DFT results

According to DD-RSH-CAM with spin-orbit coupling, TaSb3O7 (space group P-1) has a calculated smallest vertical gap relative to the band gap Eg, both from DD-RSH-CAM of 0.06 eV.